DFT results

r2SCAN+rVV10 run on TiGe(211) (Pnma, orthorhombic) finished: workfunction = 4.2 eV
DFT (r2SCAN) run on ZrS(001) (P4/nmm, tetragonal) finished: workfunction = 3.4 eV